Computed values

With Boltzmann equation in PET-MAD, on a structure that the potential relaxed and DFT didn't, we obtain for NiMgGe₂O₆ (space group R3, rhombohedral) (temperature: 300) a mean phonon thermal conductivity κ_ph at 300 K from the Peierls-Boltzmann equation with a learned interatomic potential of 8.32 W/(m·K), a κ_L along the highest-κ_L direction (BTE, MLIP, 300 K) of 8.81 W/(m·K), a smallest eigenvalue of κ_lat (ML potential, phonon BTE, T = 300 K) of 7.34 W/(m·K), a lattice thermal conductivity anisotropy ratio κ_max/κ_min at 300 K (BTE, machine-learned potential) of 1.20, an isotropic average of κ_l at 300 K in the absence of isotopic disorder (MLFF-based Boltzmann transport calculation) of 8.42 W/(m·K) and a mode-averaged relative phonon linewidth ⟨Γ/ω⟩ (MLFF + BTE, 300 K) of 2.13 %.
Calculations on LuAsO₄ (lutetium arsenate) (space group I4₁/amd, tetragonal) (temperature: 300) with Boltzmann equation in PET-MAD, on a structure that the potential relaxed and DFT didn't yield a mean phonon thermal conductivity κ_ph at 300 K from the Peierls-Boltzmann equation with a learned interatomic potential of 9.52 W/(m·K), a κ_L along the highest-κ_L direction (BTE, MLIP, 300 K) of 12.17 W/(m·K), a smallest eigenvalue of κ_lat (ML potential, phonon BTE, T = 300 K) of 8.19 W/(m·K), a lattice thermal conductivity anisotropy ratio κ_max/κ_min at 300 K (BTE, machine-learned potential) of 1.49, an isotropic average of κ_l at 300 K in the absence of isotopic disorder (MLFF-based Boltzmann transport calculation) of 9.53 W/(m·K) and a mode-averaged relative phonon linewidth ⟨Γ/ω⟩ (MLFF + BTE, 300 K) of 1.42 %.